| Compound | System | Functional | Remark | Stable charge with the Fermi level at the VBM of GaN [e] | Stable charge with the Fermi level at the CBM of GaN [e] |
|---|---|---|---|---|---|
| V_Ga near the interface of SiO2 on the polar faces of GaN | in GaN, 3.3 Å from interface 1 (GaN (0001), Ga face, against SiO2), 4 N neighbours | r2SCAN | one site in one model; shallow levels aren't counted; the defect moves or rebonds away from this site | 3 | -3 |
| Ga vacancy near the pseudomorphic Al0.25Ga0.75N/GaN(0001) interface | in GaN, 6.2 Å from interface 1 (GaN (0001), Ga face, against Al0.25Ga0.75N), 4 N neighbours | HISS | one site in one model; shallow levels aren't counted; the defect moves or rebonds away from this site; a broken-symmetry spin state | 4 | -3 |